Computed values

Task: estimate the rev-vdW-DF2 result for solid FeRu2(CO)12 (molecular crystal, space group Aea2, 4 formula units per primitive cell) (remark: this method missed its lab check on differences between like compounds; this functional's sublimation energies depend on the pseudopotentials).
Answer: ΔH_sub(298 K) 100.8 kJ/mol